We ran AM05 on Sb substituting for Sn (site 2 of 2) in Sn4Bi2Se7 (C2/m) (25% Sb) (remark: doubtful) and found that its density of states within about 0.4 eV of the Fermi level is 0.250 states/eV per atom. We ran PBEsol on substitutional antimony on the silicon site (next to 4 Ni) in CoNi3Si8 (#47) (1/16 substitution) and found that its density of states within about 0.4 eV of the Fermi level is 0.257 states/eV per atom. When InAl3N3As (P3m1) (under +3% of biaxial strain in the (0001) plane (on the ordered crystal's own axes)) is calculated with PBEsol, the density of states within about 0.4 eV of the Fermi level is 0.096 states/eV per atom. When substitutional sulfur on the phosphorus site in MoP (#156) (1/18 substitution) is calculated with rVV10, the density of states within about 0.4 eV of the Fermi level is 0.376 states/eV per atom. We ran LDA on substitutional oxygen on the nitrogen site in Ti2NCl (#187) (1/9 substitution) and found that its density of states within about 0.4 eV of the Fermi level is 0.582 states/eV per atom. When a neutral cobalt antisite on the platinum site in CoPtSi4 (#166) (24-site supercell) is calculated with PBE, the density of states within about 0.4 eV of the Fermi level is 0.250 states/eV per atom. When S (#221) is calculated with LAK, the density of states within about 0.4 eV of the Fermi level is 0.479 states/eV per atom. When substitutional lead on the magnesium site (next to 12 Mg) in LiMg2 (#164) (1/16 substitution) is calculated with PBEsol (remark: doubtful), the density of states within about 0.4 eV of the Fermi level is 0.393 states/eV per atom.